Calculated properties

* CdTe, point defect Sn_Cd, charge 0, atom: Te with 3 Cd at 2.83 Å and 1 Sn at 3.06 Å, 3.1 Å from the defect: HSE06 ΔSCF on r2SCAN geometries (remark: such values missed their lab check, which had only other elements) Te 3d core-level binding energy shift from the defect-free crystal -0.27 eV